{"compound": "ZrVSi2", "space_group": "Pmn2_1", "method": "PET-OMat-S (machine-learned potential)", "shear modulus (Hill average) [GPa]": 93.33, "Young's modulus (Hill average) [GPa]": 232.2}
{"compound": "ordered Al0.5Ga1.5NSb", "space_group": "Cm", "method": "rev-vdW-DF2", "lattice constant a [Å]": 11.79, "lattice constant b [Å]": 3.123, "lattice constant c [Å]": 9.222, "density [g/cm³]": 5.622, "mean distance to the nearest neighbour [Å]": 2.152, "β of the conventional cell [°]": 118.0}